{"formula": "GeSe2 (germanium(IV) selenide)", "case": "sheet, with the lattice vectors of GeS2", "xc": "GGA-PBE", "theoretical smallest direct gap [eV]": 0.826}